Computed values

cobalt(IV) oxide (I-42d); r2SCAN+U; density: 2.65 g/cm³